Simulation summary

As3In4Sb [Pmm2], Sn(As) (site 2 of 2), site fraction 1/12 by HSE06 => theoretical gap between filled and empty levels 0.000 eV